- AgTiSc in Cmcm, #63: r²SCAN energy of formation -0.07 eV per atom
- Rh2Mn2Ti2GeSi in P-4m2, #115: r²SCAN energy above hull 115 meV/atom, cohesive energy 5.03 eV/atom, density 8.29 g/cm³
- BaSiAs3 in P1, #1: r2SCAN+rVV10 energy of formation -0.57 eV per atom
- Cs3RbCu2P2 in Pm: HSE theoretical least direct gap 1.69 eV, theoretical band gap with spin-orbit coupling 1.45 eV
- Bi2Pd2Sr in P4/nmm, #129: r2SCAN+rVV10 interband ε2 (0.5 eV) 96, interband ε2 (0.75 eV) 43, interband ε2 (1 eV) 26, interband ε2 (1.25 eV) 23, interband ε2 (1.5 eV) 15, interband ε2 (2 eV) 6.5
- IrNa4O4 in I4/m, #87: GW (G₀W₀@r2SCAN) theoretical band gap 2.76 eV
- Cu3PtNi in Pnma, #62: r²SCAN energy of formation -0.07 eV per atom
- Rb4CaPu3O8 in R-3m: r2SCAN+U states at the Fermi level 0.28 per eV per atom
- Co4LuBaO7 in Cc, #9: r2SCAN+U quadrupole coupling size (Lu) 435 MHz, highest NQR line (Lu) 88.6 MHz
- C12H16Br2CuN2O3 in P-1, #2: HSE theoretical band gap 3.50 eV
- Cu2NiY8 in C2/m, #12: r²SCAN electrons per atom (filled shells, Y 4d) 2.1, band centre from the Fermi level (filled shells, Y 4d) -1.28 eV, electrons per atom (filled shells, Ni 3d) 8.8, band centre from the Fermi level (filled shells, Ni 3d) -2.02 eV, electrons per atom (filled shells, Cu 3d) 9.6, band centre from the Fermi level (filled shells, Cu 3d) -3.21 eV
- URb2OS3 in Immm, #71: r2SCAN+rVV10 mean Bader basin volume (Rb) 27.4 Å³, mean Bader basin volume (U) 16.5 Å³, mean Bader basin volume (O) 15.1 Å³, mean Bader basin volume (S) 33.4 Å³
- C19H24N4O2 in P1, #1: r2SCAN+rVV10 elastic constant (C44) 6.0 GPa, elastic constant (C55) 7.8 GPa, elastic constant (C66) 3.4 GPa, elastic constant (C14) -2.0 GPa, elastic constant (C15) -0.6 GPa, elastic constant (C16) 0.6 GPa
- AlIr3Ca2Si4 in P-4m2, #115: r²SCAN energy of formation -0.80 eV per atom
- NpOF4 in I4/m, #87: r2SCAN+rVV10 theoretical band gap 2.02 eV
- HgBiYO4 in C2/m, #12: r²SCAN nearest neighbours (Hg–O) 1.98 Å, nearest neighbours (Bi–O) 2.27 Å, nearest neighbours (Y–O) 2.29 Å